First-principles data

At the MACE-MPA-0 (machine-learned potential) level, the (100) surface of TaMoN (space group P4/nmm) (4.6 Å film) shows a surface formation energy of 2.71 J/m2. According to r2SCAN, the (010) surface of Cu2SnS3 (space group Cc) (5.8 Å film) has an EA of 4.84 eV.